a C dangling bond (backed by three Si) near the interface of SiO2 on 4H-SiC(11-20), 0.9 Å into the 4H-SiC from interface 1 by r2SCAN (remark: one site in one model; shallow levels aren't counted) => thermodynamically stable charge state with EF at the 4H-SiC valence band maximum 0.00 e, stable charge q for a Fermi energy at the 4H-SiC conduction-band edge -1 e